Computed values

Formula & Space group & Method & Refractive index at 589 nm in a direction 19° from the a axis & Index of refraction for b-polarized light (589 nm) & Refractive index (589 nm, 23° from c) \\
\hline
monoclinic MnCoSeO$_{6}$ & C2/c, No. 15 & r2SCAN+U shifted to the HSE06 gap & 2.49 & 3.09 & 3.13 \\